With DFT-r2SCAN, we obtain for an In atom (bonded to 5 O; 4.00 Å from the defect) at an O vacancy holding one H (charge +1; as H on metal; the missing O was bonded to 1 In, 1 Ga and 1 Zn; nearest metals Ga at 1.7 Å, In at 2.3 Å, Zn at 2.4 Å, In at 3.3 Å and Zn at 3.3 Å) in a-InGaZnO (In:Ga:Zn = 2:1:2) (remark: such values missed their lab check, which had only other elements; a learned potential made the glass) a quadrupole coupling C_Q of ¹¹⁵In of 179 MHz and a field-gradient asymmetry η of 0.18.
With PBEsol ΔSCF on r2SCAN geometries, we obtain for bismuth at a substitutional site complexed with sulfur at a substitutional site in Ge (at the measured lattice, charge +1, atom: Ge with 1 S at 2.40 Å and 3 Ge at 2.44 to 2.47 Å, 2.4 Å from the defect) (remark: such values missed their lab check; one k-point can split like atoms by about 0.3 eV; less sure, as charge may have moved towards the hole) a core-level Ge 2p binding-energy shift (relative to the perfect crystal) of 0.58 eV.
Calculations on calcium at the aluminum position complexed with germanium at the aluminum position in corundum (Al₂O₃) (most stable configuration of each charge state) with DFT-HSE06 (remark: the supercell may bias an open shell's anisotropy; not checked against measurements) yield a transition level above the valence band top at a hydrostatic volume change of -1.5% (+2/+1) of 0.338 eV, a transition level above the valence band top at a hydrostatic volume change of +1.5% (+2/+1) of 0.402 eV, a transition level above the valence band top at -2% biaxial strain in the (001) plane (+2/+1) of 0.333 eV, a transition level above the valence band top at +2% biaxial strain in the (001) plane (+2/+1) of 0.218 eV, a transition level above the valence band top at -1% strain under uniaxial stress along [100] in the most favourable orientation (+2/+1) of 0.375 eV and a transition level above the valence band top at +1% strain under uniaxial stress along [100] in the most favourable orientation (+2/+1) of 0.330 eV.
Calculations on an ordered monolayer of the carboxylic acid C12H25NO2 (R-COOH → RCOO* + ½ H2, R = 11-aminoundecyl) on unmodified nickel (111) with BEEF-vdW on rev-vdW-DF2 geometries (remark: not checked against measurements; a small difference, which magnifies errors) yield a reaction energy per added molecule (on going from 3.85 to 4.81 per nm², negative if favourable) of -1.4 eV and a reaction energy per added molecule (on going from 4.81 to 5.50 per nm², negative if favourable) of 0.0 eV.
With rev-vdW-DF2//r2SCAN+rVV10, we obtain for the reaction 1/2 O2(g) → O(surface) on Si₀.₅Ge₀.₅(100) p(2×2) buckled-dimer surface with 0.8 O atoms nm⁻² adsorbed on the initially clean surface (surface area of 1.23 nm² per cell) (remark: r2SCAN+rVV10 missed its lab check on metals; a rebuilt layer, which a real surface needn't reach; one random arrangement of the alloy) a mean reaction energy (from zero up to this coverage) of -3.67 eV.
With r2SCAN on r2SCAN+rVV10 geometries, we obtain for a substrate-free HfO₂ film with a thickness of 2 cation layers, cut parallel to the (001) plane of the polar Pca21 crystal (c-axis polarization, 2 H₂O added to each side of the slab, in-plane cell area 26 Å²) (remark: the same calculation in r2SCAN+rVV10 missed its lab check; includes the effect of the field from its faces' net charge; it may have no barrier to the lower form; rough, as the bare film leaves this phase; only metastable) an energy change from the bare film (per H2O taken up, negative if favorable) of -1.248 eV.
With harmonic transition-state theory on rev-vdW-DF2, we obtain for the reaction Co(acac)2* → Co(CH3C(O)CHC(CH2)O)(acac)* + H* on Co/Si-terminated CoSi(100) precovered with 3.8 I per nm² (1.56 nm² cell, acac: acetylacetonate) (remark: this method missed its lab check on clean surfaces' barriers; the barrier may be too high, as the path starts above the reactants' lowest state; the search may have missed a lower arrangement of the layer; may be too fast, as any rise to the separated fragments isn't counted) a log10 of the reaction probability per collision from the gas (300 °C, if the layer doesn't block it) of -0.7.
With DFT-HSE06, we obtain for platinum at the zirconium position in baddeleyite (ZrO₂) (spin-polarized, total moment 1 μB at charge state -3 and 0 μB at charge state -4, not the lowest-energy structure but a metastable one at charge state -3) (remark: it has rearranged away from the named sites; one charge is never the lowest (negative U); the host also self-traps holes; such barriers missed their lab check, and real ones can be far lower) a Marcus capture barrier (hole capture at charge -4) of 0.96 eV.
With HSE06 ΔSCF on r2SCAN geometries, we obtain for a Ga atom (with a share of the trapped electrons; neighbours O at 1.88, 1.89 and 1.93 Å; nearest metal Ga at 2.60 Å; 1.42 Å from the defect) at an O vacancy (charge 0; the missing O was bonded to 3 Ga; nearest metals Ga at 1.4 Å, Ga at 1.7 Å, Ga at 2.4 Å, Ga at 3.5 Å and In at 3.6 Å) in a-InGaZnO (In:Ga:Zn = 1:4:1) (remark: not checked against measurements; a learned potential made the glass) a core-level Ga 2p binding-energy shift (relative to its element's mean in the defect-free film) of -0.52 eV.
With RPBE, we obtain for a single W adatom on Fe(100) a distance to the nearest Fe atom (at the easiest hop's saddle) of 2.18 Å, a height above the clean surface's outermost atom (at the easiest hop's saddle) of 0.99 Å, a Bader charge (at the easiest hop's saddle) of 0.03 e and a magnitude of its Hirshfeld spin moment (at the easiest hop's saddle) of 1.28 μB.
Calculations on the conversion of one adsorbed N₂H₄ to 2 adsorbed NH₂ species on the iridium (211) surface precovered by CH₂CHCH₂ at an areal density of 1.8 per nm² (in-plane cell area 1.09 nm²) with rev-vdW-DF2 (remark: this method missed its lab check on clean surfaces' barriers) yield an activation barrier from the adsorbed reactant of 0.23 eV, a reverse activation barrier from the separately adsorbed products of 2.72 eV and an energy of the transition state less that on the clean surface, both relative to the gas of 0.54 eV.
Calculations on the band of the bend of NH bonded to Hf and N (mixed with the rock of CH3 bonded to N; the higher in wavenumber of 2 such; one mode per cell) at the reacting site after the step O-HfCl3* + Me2NNH2 → O-HfCl2(NHNMe2)* + HCl (earlier: HfCl4 binds at O-H and loses Cl as HCl) on α-cristobalite SiO2(101) with 4.9 single silanols per nm² (1.6 nm² cell) with rev-vdW-DF2 (remark: not checked against measurements; the product may have lower forms) yield an infrared intensity (per cell, field normal to the surface) of 1.7 km/mol.
With B2GP-PLYP-D3(BJ)//ωB97X-D3(BJ), we obtain for the gas-phase dissociative ionization e⁻ + Cu(nacnac)(NCMe) → Cu(NCMe) + nacnac⁺ (rearranged) + 2 e⁻ (NCMe: acetonitrile, nacnac: N,N'-dimethyl-2,4-pentanediiminato) (remark: not checked against measurements) a thermochemical threshold energy at 0 K of 8.74 eV.
Calculations on cleavage through a sheet of Al on Ru sites in the (0001) plane of Ru (P6₃/mmc, no. 194) (5.26 Al atoms/nm² (1 per 3 primitive surface cells), charge-neutral supercell, cleaved between atomic layers 2.13 Å apart) with DFT-r2SCAN yield a rigid separation energy (at a rigid opening of 2.2 Å) of 4.552 J/m² and a rigid separation energy (rigidly separated, far apart) of 4.980 J/m².
Calculations on near-surface N migration away from the bulk at stepped Mo(321) (initial state: most stable site 2.15–4.3 Å deep, final state: most stable subsurface site down to 2.15 Å, moving atom: the most weakly adsorbed of 6 N per cell (10.8 nm⁻²), others remain adsorbed) with r2SCAN+rVV10 on rescaled rev-vdW-DF2 geometries (remark: not checked against measurements; a whole plane shifted sideways, so it may depend on the slab's size) yield an overall barrier (without zero-point energy) of 1.35 eV.
Calculations on an O atom (bonded to 1 Ga and 2 Zn; 3.20 Å from the defect) at interstitial H (charge -1; as H on metal; nearest metals Zn at 1.6 Å, Zn at 2.0 Å, Zn at 2.4 Å, Ga at 2.5 Å and Ga at 2.9 Å) in amorphous Ga-Zn-O with Ga:Zn = 1:2 with LAK on r2SCAN geometries (remark: such values missed their lab check; a learned potential made the glass; usually not the lowest form at this charge; includes a lasting rearrangement of the glass) yield a quadrupole coupling C_Q of ¹⁷O of -3.78 MHz.
Calculations on an O atom (bonded to 4 In at 2.00 to 2.53 Å) in In₂O₃ with an amorphous structure (pristine, quenched model 6) with HSE06 on r2SCAN geometries (remark: such values missed their lab check; a learned potential made the glass) yield a quadrupole coupling C_Q of ¹⁷O of 3.93 MHz.
With r2SCAN+rVV10 on r2SCAN geometries, we obtain for a single interstitial Al atom in a-GeSe₂ (charge state +3, E_F at midgap, averaged over the lowest-energy site of each cell) (remark: not checked against measurements; a learned potential made the glass; the guest binds to a flaw of the glass in some cells) a solution energy (against bulk Al) of 0.43 eV and a solution energy (against a free Al atom) of -3.31 eV.
With DFT-r2SCAN, we obtain for a single interstitial Si atom in a-Ru₇₂B₂₈ (relaxed from the largest voids, site-averaged) (remark: a learned potential made the glass) a Bader charge of Si (at rest) of 1.09 e, a Bader volume of Si (at rest) of 8.4 Å³, a magnetic moment of Si (at rest) of 0 μB and a distance from Si to its nearest atom (at rest) of 2.23 Å.
With r2SCAN on r2SCAN+rVV10 geometries, we obtain for a C atom (in a molecule with no bond to the surface; bonded to H, 2 C and Ru; one of 10 alike) of intact adsorbed RuCp2 on amorphous InGaZnO₄ with a surface OH density of 6.9 nm⁻² (at a coverage of 0.86/nm²) (remark: one small patch, and a learned potential made the glass; the surface is metastable, as it has a lower form) a Bader charge of C (ground state) of -0.15 e, a Bader charge of C (with the core hole, counting its charge) of -1.18 e, an adsorbate's gain of Bader electrons with the core hole (which overstates the charge transfer) of 0.07 and a range of the initial-state C 1s shifts over the like atoms (highest less lowest) of 0.35 eV.
With r2SCAN on HSE06 geometries, we obtain for Al on Zn's site next to Cu on Zn's site in wurtzite ZnO (P63mc) (charge +1, spin 1/2, about Cs symmetry, nucleus: O with 1 Cu at 1.92 Å and 3 Zn at 1.99 Å, 1.92 Å from the atom with the most spin) a quadrupole coupling eQVzz/h of ¹⁷O of -2.19 MHz and a net spin on the atom (in its Voronoi cell) of 0.114 electrons.
With ωB97M-V//ωB97X-D3(BJ), we obtain for the gas-phase insertion SiCl(CH3)3 + SiF2 → CH3Si(CH3)2SiClF2 a Eckart tunneling factor at the highest transition state (100 °C) of 1, a Eckart tunneling factor at the highest transition state (200 °C) of 1, a Eckart tunneling factor at the highest transition state (300 °C) of 1 and a Eckart tunneling factor at the highest transition state (400 °C) of 1.
With ωB97M-V/SMD//B3LYP-D4, we obtain for aqueous Si–Si bond cleavage in SiH(SiH₃)F-SiH₃ (a cluster model of silicon) by H2O with the assistance of NH₃ (3 additional explicit water molecules, 1 M etchant, associative mechanism) (remark: this method missed its lab check) a Gibbs energy barrier at 25 °C (largest rise from the reactants or any minimum reached first) of 47.6 kJ/mol, a log10 of the Eyring rate per bond in s⁻¹ (25 °C, 1 mol/L of etchant) of 4.5 and a log10 of the second-order Eyring rate constant per bond in L mol⁻¹ s⁻¹ (25 °C, dilute limit) of 4.5.
With B3LYP-D4/C-PCM, we obtain for the second intermediate in the aqueous cleavage of the Ge-O bond of GeF3-OSi(OH)3 (a cluster model of a silicate of Ge) by OH⁻ (3 further explicit waters, etchant at 1 mol/L, associative path; at this point: adduct) a Ge-O distance (bond to the leaving group) of 1.777 Å.
Calculations on an In atom (bonded to 5 O; to 6 O without the defect; 2.70 Å from the defect) at an O vacancy (charge +2; the missing O was bonded to 4 In; nearest metals In at 2.4 Å, In at 2.4 Å, In at 2.7 Å, In at 2.9 Å and Zn at 3.6 Å) in amorphous In-Zn oxide (In:Zn = 2:1) with LAK on r2SCAN geometries (remark: such values missed their lab check, which had only other elements; a learned potential made the glass) yield a quadrupole coupling C_Q of ¹¹⁵In of 68 MHz.
Calculations on intact adsorbed ZrCl4 on Co(0001) (clean surface) (at a coverage of 1.19/nm²) with r2SCAN on r2SCAN+rVV10 geometries yield a work function with the adsorbate of 4.73 eV.
Calculations on lithium at the gallium position complexed with magnesium at the gallium position in GaN (charge -1, spin 1, about Cs symmetry, nucleus: Ga with 4 N at 1.95 Å, 5.99 Å from the atom with the most spin) with DFT-HSE06 (remark: the isotropic part lacks core polarization) yield an isotropic ⁶⁹Ga hyperfine coupling a of -5.67 MHz and an axial ⁶⁹Ga hyperfine coupling b (A∥ = a + 2b) of 0.26 MHz.
With rev-vdW-DF2, we obtain for CHOH on Cp-precovered Rh(111) (1.9 Cp/nm²) (in-plane cell area 1.57 nm²) a shortest bond from adsorbate C to surface Rh of 2.03 Å, a C-H bond length within the adsorbate of 1.11 Å, a C-O bond length within the adsorbate of 1.37 Å and a O-H bond length within the adsorbate of 0.99 Å.
Calculations on vacancy-mediated migration of cadmium in Au (Fm3̄m, no. 225) (substituting for Au, as a complex with a vacant Au site) with RPBE on r2SCAN geometries (remark: the same calculation in r2SCAN missed its lab check on differences between solutes) yield an activation energy of diffusion with equilibrium vacancies of 0.69 eV and an activation energy of diffusion at a fixed vacancy concentration of 0.41 eV.
With DFT-HSE06, we obtain for aluminum at the silicon position complexed with titanium at the hafnium position in HfSiO₄ (I4₁/amd, no. 141) (most stable configuration of each charge state) (remark: not checked against measurements) a relaxation volume (charge +1, Fermi level at the valence band top) of -1.3 Å³ and a relaxation volume (charge +1, Fermi level at the conduction band bottom) of 2.7 Å³.
Calculations on an In atom (with a share of the trapped electrons; neighbours O at 2.20, 2.23, 2.25 and 2.27 Å; nearest metal Ga at 2.69 Å; 4.38 Å from the defect) at interstitial H (charge -1; as a hydroxyl; nearest metals Ga at 2.4 Å, Ga at 2.7 Å, Ga at 2.7 Å, Zn at 2.7 Å and Zn at 2.7 Å) in a-InGaZnO (In:Ga:Zn = 1:3:2) with HSE06 on r2SCAN geometries (remark: such values missed their lab check, which had only other elements; a learned potential made the glass; metals trap two of the electrons, and in HSE06 such forms are almost never as stable as charge +1; includes a lasting rearrangement of the glass) yield a quadrupole coupling C_Q of ¹¹⁵In of -225 MHz and a field-gradient asymmetry η of 0.74.
With BEEF-vdW on rev-vdW-DF2 geometries, we obtain for an ordered monolayer of the sulfonic acid C10H5F17O3S (R-SO3H → RSO3* + H*, R = 1H,1H,2H,2H-perfluorodecyl, H* on a surface anion) on bare rutile SnO2(110) (1.86 molecules per nm², 2 per cell) (remark: this kind of calculation missed its lab check; sensitive to the slab's thickness; such changes were mostly too negative) a change in work function on coating (the step in the vacuum level, with no band bending) of -0.71 eV.